DFT results

r2SCAN+rVV10 gives Au2CdSiTe4 in I-42m a ΔH_f of -0.10 eV per atom.

r2SCAN+rVV10 predicts that cubic CsK2Sb has an atomic volume of 39.0 Å³/atom.

r2SCAN+U with the gap of HSE06, with independent particles gives TiNbO3N in Amm2 a film k at 248 nm of 1.88 and a 248 nm refractive index (RI) of the film of 2.84.

r2SCAN meta-GGA predicts that Ag2AsHgP in Cmc2_1 has a ρ_calc of 7.37 g/cm3, an E_hull (compound itself excluded from the hull) of 58 meV per atom and a cohesive energy E_c of 2.45 eV per atom.

r2SCAN+U predicts that CoVO4 in P43 has a ΔH_f of -1.78 eV per atom.

DFT (PBEsol) gives RuBe2Al4 in Cmmm an atomic volume of 13.5 Å³/atom.

r2SCAN+D3 predicts that Be3F8LiNO in R3 has an elastic shear modulus of 7 GPa and a Young modulus of 17 GPa.

r2SCAN+rVV10 predicts that Cl2PbTeTl2 in I4/mmm has an atomic volume of 33.0 Å³/atom.

r2SCAN+rVV10 predicts that Li3Cu3In6Sn2S14 in P1 has a net magnetization of 0.00 μ_B/atom.

r2SCANh gives MgMoO6Ti in R3 a total (electronic + ionic) dielectric constant of 25.3.

r2SCAN meta-GGA gives the GaHLi3 (3 1 0) surface in Pm-3m a surface energy per unit area of 0.52 J/m².

r2SCAN meta-GGA gives the AuCu2Ga8 (1 0 2) surface in P4/mmm a vacuum work function of 4.34 eV.